Computed values

* orthorhombic Sc2TiO5 (space group Cmcm), temperature: 300, carriers: holes, doping: 19: r2SCAN meta-GGA best-to-worst-axis S²σ ratio at 300 K from AMSET, at the hole concentration that maximises the best-axis S²σ 5.4, p-type zT_max at 300 K for an assumed κ_lat 0.33, deformation potential constant for holes 1.6 eV, ε∞ (AMSET input) 4.4, ε_static as supplied to AMSET 21.4
* orthorhombic Tm3Mg11 (space group Immm), (123) face: r2SCAN meta-GGA surface formation energy 0.9 J/m²
* monoclinic Al2Zr5O13 (space group P2/m): r2SCANh calculated electronic band gap 4.8 eV
* monoclinic CdZn2O3 (space group Cc): HSE06 hybrid DFT calculated electronic band gap 1.7 eV